According to DFT-HSE06, the v$_\text{B}^{0}$ defect in B2 Fe1 Ta2 (space group P4/mbm) (30-atom cell) has a DOS near E$_{F}$ (about ±0.4 eV) of 0.267 states/eV per atom, a DOS spin polarization near E$_{F}$ of -3.26 %, a total spin moment m$_{s}$ of the cell of 12.58 μ_B and a maximum atom-resolved spin moment of 2.708 μ_B.
At the DFT (LDA) level, the Pb$_\text{Sn}$ defect (site 4 of 5) in ordered Sn$_{0.5}$Ge$_{0.4}$Si$_{0.1}$ (space group C2) (1 in 15) shows a DOS near E$_{F}$ (about ±0.4 eV) of 0.082 states/eV per atom.